Mn<sub>14</sub>CoGe in Pm-3m was studied in r2SCAN meta-GGA, where its shear modulus equals 47 GPa and its Young's modulus equals 118 GPa.
Within r2SCAN meta-GGA, LiBe<sub>4</sub>H<sub>5</sub>(BH<sub>4</sub>)<sub>4</sub> in P4/nmm is found to have a shear modulus of 2 GPa and a Young's modulus of 4 GPa.
Ni<sub>2</sub>Pd<sub>3</sub>Ag in P4/mmm was studied in r2SCAN meta-GGA, where its shear modulus equals 58 GPa and its Young's modulus equals 155 GPa.
Mo<sub>4</sub>Fe<sub>3</sub>Si<sub>5</sub> in Amm2 was studied in r2SCAN meta-GGA, where its shear modulus equals 129 GPa and its Young's modulus equals 328 GPa.
Within r2SCAN meta-GGA, MgSc<sub>2</sub>GaZrN<sub>5</sub> in P3m1 is found to have a shear modulus of 110 GPa and a Young's modulus of 276 GPa.
Within r2SCAN meta-GGA, Y<sub>2</sub>Ti<sub>2</sub>O<sub>7</sub> in P2<sub>1</sub> is found to have a shear modulus of 85 GPa and a Young's modulus of 218 GPa.
Ti<sub>4</sub>FeNi<sub>3</sub>Pb<sub>3</sub>Bi in R3m was studied in r2SCAN meta-GGA, where its shear modulus equals 59 GPa and its Young's modulus equals 152 GPa.
InGeRuO6 in P312 was studied in r2SCAN meta-GGA, where its shear modulus equals 87 GPa and its Young's modulus equals 225 GPa.
LaCoO<sub>3</sub> in Pnma was studied in r2SCAN+U, where its shear modulus equals 70 GPa and its Young's modulus equals 184 GPa. In the lab, LaCoO3 (R-3c) shows a Young's modulus of 83 GPa (ceramic).
Mn<sub>2</sub>HSBr in I4mm was studied in r2SCAN+rVV10, where its shear modulus equals 13 GPa and its Young's modulus equals 35 GPa.
NiFe<sub>3</sub>O<sub>5</sub>F in P2<sub>1</sub> was studied in r2SCAN+U, where its shear modulus equals 78 GPa and its Young's modulus equals 206 GPa.
NaTi<sub>2</sub>Se<sub>3</sub> in P6<sub>3</sub>/mmc was studied in r2SCAN meta-GGA, where its shear modulus equals 35 GPa and its Young's modulus equals 86 GPa.